Ca2CuNiSi4 (space group Imm2) was studied in LDA (remark: doubtful: it includes the strain energy of another functional's geometry), where its ΔE_mix vs. P63/mmc CaNiSi2 and P63/mmc CaCuSi2 equals -10.49 meV atom⁻¹.